With r2SCAN+rVV10, we obtain for SnTe [Ama2] (elements: metals) (remark: another defect is cheaper) a formation energy E$_f$ of the most favorable swap defect between two different elements of 2.00 eV. Calculations on HfLa$_6$PbO$_{12}$ [R-3] with G0W0 from r2SCAN yield a calculated G₀W₀ gap of 4.70 eV. With r2SCAN meta-GGA, we obtain for the (010) surface of Ti15Sn4WO40 [P1] a specific surface energy of 1.20 J/m^2. Calculations on GaBe$_2$AgTe$_4$ [I-42m] with HSE06+D3 yield a calculated band gap of 1.66 eV. Calculations on Cu$_2$Lu$_3$LiS$_6$ [P31m] with r2SCAN meta-GGA yield a hydrogenic donor binding energy of 117.9 meV, a hydrogenic donor radius of 4.7 angstrom and a total (electronic + ionic) dielectric constant ε$_0$ for screening of a point charge of 12.9. Calculations on Hf$_2$Si$_3$S [Cmcm] with r2SCAN meta-GGA yield a total magnetic moment per atom of 0.00 μ_B/atom. With r2SCAN meta-GGA, we obtain for the (001) surface of ZnAl2Ge3Te3 [C2/m] a work function of 5.28 eV. With r2SCAN meta-GGA, we obtain for PbTlHf$_{12}$Ge$_4$C$_6$ [P-6] a bulk elastic modulus of 152 GPa. With r2SCAN meta-GGA, we obtain for LiBC [I4$_1$md] a total magnetic moment per atom of 0.00 μ_B/atom. With r2SCAN meta-GGA, we obtain for WK$_2$O$_4$ [C2/m] a crystal density of 4.24 g/cc, a signed distance to the hull of all other phases (positive above) of -105 meV per atom and a cohesive energy (E$_{coh}$) of 5.38 eV per atom. Experiment gives it a density of 4.208 g/cm³ (monoclinic). With r2SCAN meta-GGA, we obtain for Y$_7$Li$_3$Ge$_2$S$_8$ [P1] a bulk elastic modulus of 59 GPa. Calculations on the (221) surface plane of InBa$_3$N [Pm-3m] with r2SCAN meta-GGA yield a specific surface energy of 0.33 J/m^2.